First-principles data

* a-InGaZnO4 at a low density of 5.24 g/cm³, O atom (neighbours In at 2.12 Å (which has 6 O), In at 2.14 Å (5 O), In at 2.15 Å (6 O)), defect-free, quenched sample 8, 1 eV broadening, energy scale calibrated to ZnO's measured peak: r2SCAN with a full core hole (remark: not checked against measurements; a learned potential made the glass) peak cross-section of the O K-edge absorption (1st of 2 peaks) 0.93 Mb, peak cross-section of the O K-edge absorption (2nd of 2 peaks) 0.97 Mb